First-principles data

| crystal | system | theory | remark | TS energy relative to separated reactants [eV] |
|---|---|---|---|---|
| amorphous HfO2 bearing 6.7 fluorine atoms per square nanometer | reaction HfCl4 → HfCl3* + Cl*, in-plane cell area 1.19 nm² | rev-vdW-DF2//r2SCAN+rVV10 | r2SCAN+rVV10 missed its lab check on barriers; a lower path may exist; an unconfirmed saddle; one patch of a glass that a learned potential made; the saddle may be that of another motion; the slab has a lower form | -0.91 |